Calculated properties

intermetallic Ba3Sr2Pt (Immm) was studied in r2SCAN, where its plasma frequency equals 1.49 eV, its rms Fermi velocity equals 2.52 ×10⁵ m/s, its resistivity times mean free path equals 63.1 ×10⁻¹⁶ Ω m², its lowest plasma frequency equals 1.31 eV, its highest plasma frequency equals 1.59 eV and its resistivity times mean free path along best axis equals 56.3 ×10⁻¹⁶ Ω m². Within r2SCAN+U, monoclinic Li2MnO8S2 (at 300 K) is found to have a lattice thermal conductivity (a) of 2.9 W/(m K), a lattice thermal conductivity (b) of 2.3 W/(m K) and a lattice thermal conductivity (c) of 2.7 W/(m K). Within r2SCAN+rVV10, Cs2Li2US4 (cesium lithium uranium sulfide) (C2/m) is found to have a band centre from the valence band top (filled shells, Cs 5p) of -9.15 eV and a band centre from the valence band top (filled shells, U 5f) of -0.85 eV. Within HSE06+SOC, electrons in the conduction band of MoCr2Si6 (molybdenum chromium silicide) (C222) is found to have a highest power factor over relaxation time (300 K) of 9.6 ×10¹⁰ W/(m K² s), a highest power factor over relaxation time (600 K) of 29 ×10¹⁰ W/(m K² s) and a highest power factor over relaxation time (900 K) of 46 ×10¹⁰ W/(m K² s). FeAuTe4 (iron gold telluride) (C2/m) was studied in r2SCAN+SOC, where its magnetic anisotropy constant equals 0.92 MJ/m³, its magnetic anisotropy energy equals 0.88 meV per magnetic atom, its magnetic anisotropy field equals 11 T, its magnetic hardness parameter equals 5.30 and its bound on the energy product equals 8 kJ/m³. NbVAu (Fmm2) was studied in r2SCAN, where its field gradient Vzz (Au) equals -14.8 ×10²¹ V/m², its field gradient's asymmetry (Au) equals 0.85, its quadrupole coupling size (Au) equals 196 MHz and its highest NQR line (Au) equals 109 MHz. Within r2SCAN+SOC, holes in BiTa7O19 (P-6c2) is found to have a Seebeck coefficient at 900 K (doping 1e+18 per cm³) of 790 μV/K, a Seebeck coefficient at 900 K (doping 1e+19 per cm³) of 591 μV/K, a Seebeck coefficient at 900 K (doping 1e+20 per cm³) of 393 μV/K and a Seebeck coefficient at 900 K (doping 1e+21 per cm³) of 196 μV/K. intermetallic Y2PdPt2 (P4/mbm) was studied in r2SCAN, where its field gradient Vzz (Pt) equals 30.9 ×10²¹ V/m² and its field gradient's asymmetry (Pt) equals 0.18. TbVO3 (P21/c) was studied in HSE06 (remark: 4f moments left out), where its sizes of the largest moments within atomic spheres (V) equals 1.50 μB. In the lab, TbVO3 (orthorhombic perovskite, Pnma) shows an ordered moment of 1.3 μB (for V, neutron diffraction). Within r2SCAN, Ca2PtGe2Si (Fmmm) is found to have a field gradient Vzz (Pt) of 35.5 ×10²¹ V/m², a field gradient's asymmetry (Pt) of 0.05 and a field gradient's asymmetry (Ge) of 0.61. Interstitial H in zircon-type ScVO4 (I41/amd) was studied in DD-RSH-CAM (remark: further charges may be stable), where its transition level below conduction band (+1/0) equals 2.31 eV. Within HSE06, S on F's site in PtF4 (Fdd2) (site 16b at 0.12 0.09 0.26) is found to have a transition level above valence band (0/-1) of 3.05 eV and a transition level below conduction band (0/-1) of 0.38 eV.